Calculations on CaYIrRh3 (space group R3m) with mBEEF yield an average DOS within approximately ±0.2 eV of the Fermi level of 0.784 states/eV per atom. With DFT (LDA), we obtain for 1T-S$_{2}$Ta ((0001)-plane biaxial strain: +1.2%) an average DOS within approximately ±0.2 eV of the Fermi level of 0.512 states/eV per atom, a mean Fermi velocity ⟨v$_{F}$⟩ of 5.238 10⁵ m/s, a strain-induced change in total energy of 3.637 meV/atom and a mean in-plane stress (negative in compression) of 2.450 GPa. Calculations on C$_{2}$GeSi$_{3}$ (space group I$\bar{4}$m2, tetragonal) with DFT-r2SCAN yield an average DOS within approximately ±0.2 eV of the Fermi level of 0.183 states/eV per atom, a direction-averaged ω$_{p}$ of 3.810 eV, a free-carrier plasma energy in the ab plane of 4.545 eV, a ħω_p,c of 1.497 eV, an orientationally averaged ρλ figure of merit of 22.69 10⁻¹⁶ Ω m² and a product of resistivity and electron mean free path in the ab plane of 16.08 10⁻¹⁶ Ω m². With DFT-r2SCAN, we obtain for Al$_{2}$H$_{2}$Sr (space group P$\bar{3}$m1, trigonal) an average DOS within approximately ±0.2 eV of the Fermi level of 0.049 states/eV per atom. Calculations on GePb (space group P6$_{3}$mc, hexagonal) (lattice fixed to that of SnGe) with DFT (LDA) yield an average DOS within approximately ±0.2 eV of the Fermi level of 0.067 states/eV per atom. Calculations on AuNbTa (space group P4/nmm, tetragonal) (lattice fixed to that of TaNbPd) with r²SCAN+SOC yield an average DOS within approximately ±0.2 eV of the Fermi level of 0.669 states/eV per atom. With mTASK, we obtain for CuLuSi (space group P6$_{3}$mc, hexagonal) ((0001)-plane biaxial strain: +3%) an average DOS within approximately ±0.2 eV of the Fermi level of 0.109 states/eV per atom. With optB86b-vdW, we obtain for YPdAg4 (space group F-43m) an average DOS within approximately ±0.2 eV of the Fermi level of 0.632 states/eV per atom. Calculations on AsGa$_{2}$N$_{2}$Sb (space group P3m1, trigonal) with DFT-PBEsol yield an average DOS within approximately ±0.2 eV of the Fermi level of 0.151 states/eV per atom, an isotropic shear modulus μ (Hill approximation) of 34.93 GPa, a polycrystalline Young's modulus (Hill) of 92.75 GPa, an elastic modulus C$_{11}$ of 146.0 GPa, an elastic modulus C$_{12}$ of 101.3 GPa and an elastic modulus C$_{13}$ of 41.56 GPa. With MS0, we obtain for Ta2WNi (space group P4/mmm) an average DOS within approximately ±0.2 eV of the Fermi level of 0.874 states/eV per atom and a mean Fermi velocity ⟨v$_{F}$⟩ of 3.393 10⁵ m/s. Calculations on InRhTe$_{2}$ (space group R$\bar{3}$m, rhombohedral) with DFT-r2SCAN yield an average DOS within approximately ±0.2 eV of the Fermi level of 0.550 states/eV per atom, a mean Fermi velocity ⟨v$_{F}$⟩ of 4.772 10⁵ m/s, an isotropic shear modulus μ (Hill approximation) of 6.35 GPa, a polycrystalline Young's modulus (Hill) of 17.98 GPa, an elastic modulus C$_{11}$ of 48.94 GPa and an elastic modulus C$_{12}$ of 26.33 GPa. Calculations on Al$_{2}$CuTi$_{3}$ (space group P3m1, trigonal) with DFT-r2SCAN yield an average DOS within approximately ±0.2 eV of the Fermi level of 0.943 states/eV per atom, a direction-averaged ω$_{p}$ of 3.489 eV, a free-carrier plasma energy in the ab plane of 4.150 eV, a ħω_p,c of 1.439 eV, an orientationally averaged ρλ figure of merit of 11.18 10⁻¹⁶ Ω m² and a product of resistivity and electron mean free path in the ab plane of 8.079 10⁻¹⁶ Ω m². Calculations on Nb4CN (space group Cmmm) with DFT-PBEsol yield an average DOS within approximately ±0.2 eV of the Fermi level of 0.643 states/eV per atom. Calculations on BaIn$_{2}$Y (space group P4/mmm, tetragonal) with DFT-r2SCAN yield an average DOS within approximately ±0.2 eV of the Fermi level of 0.641 states/eV per atom and a mean Fermi velocity ⟨v$_{F}$⟩ of 4.840 10⁵ m/s. With DFT-r2SCAN, we obtain for AgTa$_{3}$ (space group Pm$\bar{3}$n, cubic) an average DOS within approximately ±0.2 eV of the Fermi level of 1.447 states/eV per atom, an isotropic shear modulus μ (Hill approximation) of 56.86 GPa, a polycrystalline Young's modulus (Hill) of 155.5 GPa, an elastic modulus C$_{11}$ of 357.4 GPa, an elastic modulus C$_{12}$ of 114.5 GPa and an elastic modulus C$_{44}$ of 32.32 GPa. With DFT (LDA), we obtain for Co$_{2}$Mo$_{3}$Ni (space group P$\bar{6}$m2, hexagonal) (lattice fixed to that of Mo$_{3}$Ru$_{2}$Ni) an average DOS within approximately ±0.2 eV of the Fermi level of 1.133 states/eV per atom, a DOS spin polarization near E$_{F}$ of -7.59 % and a maximum site-projected spin moment of 0.575 μB. Calculations on CrPtS$_{2}$ (space group R$\bar{3}$m, rhombohedral) with DFT-HSE06 (remark: doubtful: it relaxed to a cell whose proportions differ from the given one's by over 8%) yield an average DOS within approximately ±0.2 eV of the Fermi level of 0.222 states/eV per atom, a DOS spin polarization near E$_{F}$ of 21.96 % and a maximum site-projected spin moment of 2.870 μB. With DFT-PBEsol, we obtain for Cu$_{2}$In$_{2}$SbSn (space group P$\bar{4}$m2, tetragonal) an average DOS within approximately ±0.2 eV of the Fermi level of 0.337 states/eV per atom, an isotropic shear modulus μ (Hill approximation) of 16.22 GPa, a polycrystalline Young's modulus (Hill) of 45.28 GPa, an elastic modulus C$_{11}$ of 93.78 GPa, an elastic modulus C$_{12}$ of 75.38 GPa and an elastic modulus C$_{13}$ of 50.94 GPa. Calculations on PtSi$_{2}$ (space group Pnnm, orthorhombic) with DFT (LDA) yield an average DOS within approximately ±0.2 eV of the Fermi level of 0.326 states/eV per atom. With vdW-DF3-opt1, we obtain for Mo$_{4}$N$_{2}$PSn (space group P$\bar{6}$m2, hexagonal) (lattice fixed to that of Ti$_{4}$SnPN$_{2}$) an average DOS within approximately ±0.2 eV of the Fermi level of 0.788 states/eV per atom. Calculations on MgPdSi$_{2}$Sr (space group I$\bar{4}$m2, tetragonal) with DFT-PBEsol yield an average DOS within approximately ±0.2 eV of the Fermi level of 0.315 states/eV per atom, an isotropic shear modulus μ (Hill approximation) of 50.09 GPa, a polycrystalline Young's modulus (Hill) of 124.8 GPa, an elastic modulus C$_{11}$ of 130.9 GPa, an elastic modulus C$_{12}$ of 47.02 GPa and an elastic modulus C$_{13}$ of 57.02 GPa. With DFT-PBEsol, we obtain for Cr$_{2}$In (space group I4/mmm, tetragonal) an average DOS within approximately ±0.2 eV of the Fermi level of 0.902 states/eV per atom, a mean Fermi velocity ⟨v$_{F}$⟩ of 2.883 10⁵ m/s, an isotropic shear modulus μ (Hill approximation) of 89.05 GPa, a polycrystalline Young's modulus (Hill) of 228.7 GPa, an elastic modulus C$_{11}$ of 312.4 GPa and an elastic modulus C$_{12}$ of 114.2 GPa. With DFT-HSE06, we obtain for Ga2BNSb2 (space group Imm2) an average DOS within approximately ±0.2 eV of the Fermi level of 0.323 states/eV per atom. Calculations on Ti3S5Se (space group Cm) with DFT-r2SCAN yield an average DOS within approximately ±0.2 eV of the Fermi level of 0.097 states/eV per atom. Calculations on CMo$_{2}$ (space group P$\bar{3}$m1, trigonal) (lattice fixed to that of Ta$_{2}$C) with DFT-HSE06 yield an average DOS within approximately ±0.2 eV of the Fermi level of 0.490 states/eV per atom and a mean Fermi velocity ⟨v$_{F}$⟩ of 6.491 10⁵ m/s. Calculations on HfSi$_{4}$W$_{2}$Zr (space group Pm, monoclinic) with DFT-HSE06 yield an average DOS within approximately ±0.2 eV of the Fermi level of 0.111 states/eV per atom. Calculations on BaAu2Bi2 (space group P21/m) with optB86b-vdW yield an average DOS within approximately ±0.2 eV of the Fermi level of 0.329 states/eV per atom. Calculations on Au$_{2}$CuZn (space group P4mm, tetragonal) with DFT-HSE06 yield an average DOS within approximately ±0.2 eV of the Fermi level of 0.225 states/eV per atom and a mean Fermi velocity ⟨v$_{F}$⟩ of 12.54 10⁵ m/s. With DFT-HSE06, we obtain for CV$_{4}$ (space group I4$_{1}$/amd, tetragonal) an average DOS within approximately ±0.2 eV of the Fermi level of 0.343 states/eV per atom. Calculations on C$_{4}$NbSi$_{2}$Ta (space group P3m1, trigonal) with revTPSS (remark: doubtful: the average over energy may be far from the value at the Fermi level itself, and can even change the other way) yield an average DOS within approximately ±0.2 eV of the Fermi level of 0.321 states/eV per atom. Calculations on GeSiSn$_{2}$ (space group Pmm2, orthorhombic) (-0.75% [010] uniaxial strain) with SCAN yield an average DOS within approximately ±0.2 eV of the Fermi level of 0.045 states/eV per atom. With DFT-r2SCAN, we obtain for Sn3Ge2 (space group Imm2) (at 0.5 GPa) an average DOS within approximately ±0.2 eV of the Fermi level of 0.062 states/eV per atom.